DFT results

a single Co adatom on Cu(111) with Ti in a quarter of its top layer | transition-state theory on r2SCAN+rVV10 (remark: not checked against measurements; the adatom is metastable, as it's lower once it enters or rearranges the surface; functionals disagree on its spin; the added element's arrangement is assumed; the prefactor is assumed, and may be tenfold off) | single-path rate of place exchange between adatom and surface atom at 25 °C: 18 s⁻¹ | single-path rate of place exchange between adatom and surface atom at 100 °C: 3000 s⁻¹ | single-path rate of place exchange between adatom and surface atom at 250 °C: 1e+06 s⁻¹ | single-path rate of place exchange between adatom and surface atom at 400 °C: 2.7e+07 s⁻¹
lone Fe ad-atom on Pt(100) | transition-state theory on r2SCAN+rVV10 (remark: this method missed its lab check on barriers; the prefactor is assumed, and may be tenfold off) | single-path rate of place exchange between adatom and surface atom at 25 °C: 13 s⁻¹ | single-path rate of place exchange between adatom and surface atom at 100 °C: 2800 s⁻¹ | single-path rate of place exchange between adatom and surface atom at 250 °C: 1.2e+06 s⁻¹ | single-path rate of place exchange between adatom and surface atom at 400 °C: 3.5e+07 s⁻¹